DFT results

amorphous Si2N2O with 1.7 NH2, 3.4 OH and 3.4 NH per nm², recoil ejection of NH2 from the surface, individual trajectory after a 5.7 eV surface-normal kick toward the vacuum on NH2 as a whole, linked to the slab by 1 N–Si bond, its N located 0.66 Å below the uppermost atom, 1.18 nm² cell at 0 K
functional: r²SCAN molecular dynamics
remark: a learned potential made the glass
largest displacement in the slab (as the NH2 comes clear): 0.43 Å

rearranged configuration of F- and NH-bearing amorphous Si3N4, recoil ejection of NH from the surface, 8.585 eV of recoil energy imparted along the outward normal to the entire NH moiety, attached via 2 N–Si bonds with its N lying 0.68 Å beneath the topmost atom, 1.16 nm² simulation cell, 0 K, single run
functional: r²SCAN molecular dynamics
remark: a learned potential made the glass
largest displacement in the slab (as the NH comes clear): 0.46 Å

hydroxylated α-Al2O3(0001), with 15.3 bridging OH per nm², recoil ejection of OH from the surface, 8.56 eV of recoil energy imparted along the outward normal to the entire OH moiety, attached via 2 O–Al bonds with its O lying 0.86 Å beneath the topmost atom, 1.37 nm² simulation cell, 0 K, single run
functional: r²SCAN molecular dynamics
remark: the fragment may still share charge with the slab where its flight was stopped
largest displacement in the slab (as the OH comes clear): 1.39 Å

Ge(100)-(2×1) surface with all dimers doubly occupied by Cl (one per dimer atom), recoil ejection of GeCl from the surface, one run with GeCl recoiling as a unit at an initial 6.496 eV along the outward normal, bound to the surface by 3 Ge–Ge bonds, its Ge starting 2.03 Å below the uppermost atom, 1.28 nm² supercell at 0 K
functional: r²SCAN molecular dynamics
largest displacement in the slab (as the GeCl comes clear): 1.25 Å

Cl-substituted H:Si(100)-(2×1) (3.4 Cl/nm² replacing H, originally one H per dimer atom), recoil ejection of SiCl from the surface, one run with SiCl recoiling as a unit at an initial 10.13 eV along the outward normal, bound to the surface by 3 Si–Si bonds, its Si starting 1.96 Å below the uppermost atom, 1.18 nm² supercell at 0 K
functional: r²SCAN molecular dynamics
largest displacement in the slab (as the SiCl comes clear): 1.05 Å

H/Si0.5Ge0.5(100)-(2×1) at a coverage of 1 H per dimer atom, recoil ejection of GeH from the surface, kick along the outward normal to the group GeH as a whole, which has 2 Ge-Ge and 1 Ge-Si bonds to the surface and whose Ge lies 1.45 Å below the highest atom, 1.22 nm² cell at 0 K, one trajectory after a recoil of 8.735 eV
functional: r²SCAN molecular dynamics
largest displacement in the slab (as the GeH comes clear): 1.11 Å

rearranged form of amorphous InGaZnO4 with OH, recoil ejection of Ga(OH) from the surface, 16.61 eV of recoil energy imparted along the outward normal to the entire Ga(OH) moiety, attached via 3 Ga–O bonds with its Ga lying 2.48 Å beneath the topmost atom, 1.16 nm² simulation cell, 0 K, single run
functional: r²SCAN molecular dynamics
remark: may be off, as the trajectory didn't conserve energy well; a learned potential made the glass
largest displacement in the slab (as the GaO(OH) comes clear): 2.11 Å